Mg2La2Ag3AuAl2 (C2)
functional: SevenNet-0 (machine-learned potential)
lowest optical phonon at the zone centre (negative if imaginary): 43.27 cm⁻¹

AgScBa2O4 (P4/mmm)
functional: r²SCAN
lowest optical phonon at the zone centre (negative if imaginary): 78.14 cm⁻¹

Au3Ta (P4/nmm)
functional: r²SCAN
lowest optical phonon at the zone centre (negative if imaginary): 47.30 cm⁻¹

HgAg2SiS2Se2 (C2)
functional: r²SCAN
lowest optical phonon at the zone centre (negative if imaginary): 22.81 cm⁻¹

CuHg2GaTe4 (I-42m)
functional: r²SCAN
lowest optical phonon at the zone centre (negative if imaginary): 31.53 cm⁻¹
mean lattice thermal conductivity at 300 K: 1.643 W/(m K)
lattice thermal conductivity across the c axis at 300 K: 1.840 W/(m K)
lattice thermal conductivity along the c axis at 300 K: 1.249 W/(m K)
mean lattice thermal conductivity at 300 K with a single isotope of each element: 1.653 W/(m K)

Ca2PtGaO6 (R-3)
functional: PBEsol
lowest optical phonon at the zone centre (negative if imaginary): 54.14 cm⁻¹

RhMnTiSi (F-43m)
functional: HSEsol
lowest optical phonon at the zone centre (negative if imaginary): 286.6 cm⁻¹

Ag2TeI6 (R-3)
functional: LDA
lowest optical phonon at the zone centre (negative if imaginary): 27.71 cm⁻¹

Sn2Pb2MgTe5 (Imm2)
functional: r²SCAN
lowest optical phonon at the zone centre (negative if imaginary): -48.71 cm⁻¹

BaIn2Ga2 (I4/mmm)
functional: PBEsol
lowest optical phonon at the zone centre (negative if imaginary): 48.52 cm⁻¹

Cu2ScInO2Te2 (P4mm)
functional: PET-OMat-S (machine-learned potential)
lowest optical phonon at the zone centre (negative if imaginary): 20.38 cm⁻¹

In2LaRbCl6 (R3), -0.8% isotropic strain within the (10-10) plane
functional: PBEsol
lowest optical phonon at the zone centre (negative if imaginary): 42.27 cm⁻¹
mean electronic relative permittivity: 3.337
long-wavelength refractive index (mean over directions): 1.827

AuKNaP (Ama2)
functional: MACE-MPA-0 (machine-learned potential)
lowest optical phonon at the zone centre (negative if imaginary): 35.81 cm⁻¹

GaAs, +1.5% shear, axes [110] and [001]
functional: PET-OMat-S (machine-learned potential)
lowest optical phonon at the zone centre (negative if imaginary): 249.5 cm⁻¹

Ti3Si (Pm-3n), lattice parameters set to V3Si values
functional: PET-OMat-S (machine-learned potential)
lowest optical phonon at the zone centre (negative if imaginary): 214.1 cm⁻¹

AlZn4Pt2Si (P-6m2)
functional: SevenNet-l3i5 (machine-learned potential)
lowest optical phonon at the zone centre (negative if imaginary): 40.13 cm⁻¹